Crystal; Space group; Method; Result
Sc3IrGaAl2Ge2; Amm2; DFT-r2SCAN; "interband imaginary permittivity ε″ at 0.5 eV 12; interband imaginary permittivity ε″ at 0.75 eV 6.0; interband imaginary permittivity ε″ at 1 eV 8.9; interband imaginary permittivity ε″ at 1.25 eV 22; interband imaginary permittivity ε″ at 1.5 eV 18; interband imaginary permittivity ε″ at 2 eV 19"
Sr4In3; R-3, #148; DFT-r2SCAN; "interband imaginary permittivity ε″ at 3 eV 5.9; interband imaginary permittivity ε″ at 5 eV 3.8"
Ag4Au4Sb; I4/mmm, #139; DFT-r2SCAN; "interband imaginary permittivity ε″ at 3 eV 6.8; interband imaginary permittivity ε″ at 5 eV 4.6"
YRu4Sb12; Im-3; DFT-r2SCAN; "interband imaginary permittivity ε″ at 0.5 eV 10; interband imaginary permittivity ε″ at 0.75 eV 3.7; interband imaginary permittivity ε″ at 1 eV 15; interband imaginary permittivity ε″ at 1.25 eV 20; interband imaginary permittivity ε″ at 1.5 eV 17; interband imaginary permittivity ε″ at 2 eV 18"
MgCu2-type TmAl2; -; DFT-r2SCAN; "interband imaginary permittivity ε″ at 3 eV 15; interband imaginary permittivity ε″ at 5 eV 7.3"
MgZr2Pd9; P4/mmm, #123; DFT-r2SCAN; "interband imaginary permittivity ε″ at 0.5 eV 43; interband imaginary permittivity ε″ at 0.75 eV 14; interband imaginary permittivity ε″ at 1 eV 5.5; interband imaginary permittivity ε″ at 1.25 eV 7.3; interband imaginary permittivity ε″ at 1.5 eV 17; interband imaginary permittivity ε″ at 2 eV 41"
YAlSn2; P4/mmm, #123; DFT-r2SCAN; "interband imaginary permittivity ε″ at 3 eV 13; interband imaginary permittivity ε″ at 5 eV 6.8"
Pd4CuGaP; P4/mmm, #123; DFT-r2SCAN; "interband imaginary permittivity ε″ at 0.5 eV 31; interband imaginary permittivity ε″ at 0.75 eV 45; interband imaginary permittivity ε″ at 1 eV 30; interband imaginary permittivity ε″ at 1.25 eV 23; interband imaginary permittivity ε″ at 1.5 eV 22; interband imaginary permittivity ε″ at 2 eV 19"
TiV2; I4/mmm; DFT-r2SCAN; "interband imaginary permittivity ε″ at 3 eV 17; interband imaginary permittivity ε″ at 5 eV 8.4"
La3SeS3; R-3; r²SCAN+rVV10; "interband imaginary permittivity ε″ at 3 eV 2.1; interband imaginary permittivity ε″ at 5 eV 8.1"
NbCuGe; Pnma, #62; DFT-r2SCAN; "interband imaginary permittivity ε″ at 0.5 eV 73; interband imaginary permittivity ε″ at 0.75 eV 50; interband imaginary permittivity ε″ at 1 eV 33; interband imaginary permittivity ε″ at 1.25 eV 29; interband imaginary permittivity ε″ at 1.5 eV 22; interband imaginary permittivity ε″ at 2 eV 21"
BaTaO3; Pm-3m, #221; DFT-r2SCAN; "interband imaginary permittivity ε″ at 3 eV 0.22; interband imaginary permittivity ε″ at 5 eV 1.1"
ScTaAg; P4/nmm, #129; DFT-r2SCAN; "interband imaginary permittivity ε″ at 3 eV 14; interband imaginary permittivity ε″ at 5 eV 8.8"
antiperovskite Y3SnC; -; DFT-r2SCAN; "interband imaginary permittivity ε″ at 0.5 eV 0.15; interband imaginary permittivity ε″ at 0.75 eV 3.3; interband imaginary permittivity ε″ at 1 eV 13; interband imaginary permittivity ε″ at 1.25 eV 18; interband imaginary permittivity ε″ at 1.5 eV 19; interband imaginary permittivity ε″ at 2 eV 16"
La3Cu2In7; Cmmm, #65; DFT-r2SCAN; "interband imaginary permittivity ε″ at 3 eV 11; interband imaginary permittivity ε″ at 5 eV 8.9"
Sr3Ir2O7; I4/mmm, #139; DFT-r2SCAN; "interband imaginary permittivity ε″ at 0.5 eV 2.4; interband imaginary permittivity ε″ at 0.75 eV 3.4; interband imaginary permittivity ε″ at 1 eV 0.16; interband imaginary permittivity ε″ at 1.25 eV 0.14; interband imaginary permittivity ε″ at 1.5 eV 0.18; interband imaginary permittivity ε″ at 2 eV 0.42"